{"compound": "ZnIn2SeS3", "space_group": "P2/m", "method": "r²SCAN+rVV10", "net spin moment [μ_B/atom]": 0.00}
{"compound": "ordered Sn0.25Ge0.25Si0.5", "space_group": "I-42d", "method": "r²SCAN", "net spin moment [μ_B/atom]": 0.00}
{"compound": "Sc2Ti3O9", "space_group": "Cmcm", "method": "r²SCAN", "net spin moment [μ_B/atom]": 0.00}
{"compound": "NaTaSi2N4", "space_group": "P63/mmc", "method": "r²SCAN", "net spin moment [μ_B/atom]": 0.00}
{"compound": "AgPb2Ni2V3O12", "space_group": "I41/acd", "method": "r²SCAN+U", "remark": "the magnetic order is undecided", "net spin moment [μ_B/atom]": 0.20}
{"compound": "CsTlZnSiTe4", "space_group": "C2/c", "method": "HSE06", "net spin moment [μ_B/atom]": 0.00}
{"compound": "W5B2C4", "space_group": "P63/mmc", "method": "r²SCAN", "net spin moment [μ_B/atom]": 0.00}
{"compound": "Nb2V3Si", "space_group": "P63/mmc", "method": "r²SCAN", "net spin moment [μ_B/atom]": 0.00}
{"compound": "La2Th3BSb3", "space_group": "P63/mcm", "method": "r²SCAN", "net spin moment [μ_B/atom]": 0.00}
{"compound": "NaBaCdGaS4", "space_group": "I-4", "method": "r²SCAN", "net spin moment [μ_B/atom]": 0.00}
{"compound": "NaVO2", "space_group": "R-3m", "method": "r²SCAN", "net spin moment [μ_B/atom]": 0.00}
{"compound": "aluminium trichloride (AlCl3)", "space_group": "I4132", "method": "r²SCAN", "net spin moment [μ_B/atom]": 0.00}